Crystal & Space group & Theory & Result \\
\hline
CsLiOsH6 & Cm & DFT-r2SCAN & Os–H nearest-neighbor distance 1.65 Å; Li–H nearest-neighbor distance 1.88 Å; Cs–H nearest-neighbor distance 2.89 Å \\
tetragonal AgCl$_{2}$Cs & - & r2SCAN+rVV10 & linear pressure coefficient of E$_{g}$ 132 meV/GPa; calculated slope of E$_{g}$ versus the natural logarithm of volume -2.97 eV; calculated volume deformation potential of the minimum direct band gap -2.43 eV; bulk modulus 22.5 GPa \\
NaLiCr2Se4 & Imma & DFT-r2SCAN & μ$_{0M}$ 0.45 T \\
triclinic Co$_{4}$O$_{8}$Te & P$\bar{1}$ & r2SCAN+U & m$_{e}$* (10° from [100]) 1.7 m_0; effective mass of electrons at an angle of 24° to [01$\bar{1}$] 3.6 m_0; effective mass of electrons at an angle of 12° to [111] 11 m_0 \\
orthorhombic As$_{2}$Sb$_{2}$Sc$_{5}$ & Cmce & DFT-r2SCAN & ρλ along the worst axis 42.2 ×10⁻¹⁶ Ω m²; transport spin polarisation 26 % \\
NdAuAs2 & Pnma & DFT-r2SCAN & DOS(E$_{F}$) 0.11 per eV per atom \\
orthorhombic Ba$_{2}$NNbO$_{3}$ & Cmcm & DFT-r2SCAN & elastic constant C$_{11}$ 184 GPa; elastic constant C$_{12}$ 72.7 GPa; elastic constant C$_{13}$ 68.3 GPa; elastic constant C$_{22}$ 209 GPa; elastic constant C$_{23}$ 57.1 GPa; elastic constant C$_{33}$ 230 GPa \\
monoclinic Ba$_{2}$PdRh & P2$_{1}$/m & DFT-r2SCAN & absorptive part ε$_{2}$ of the interband dielectric function averaged from 800 to 2500 nm 8.8 \\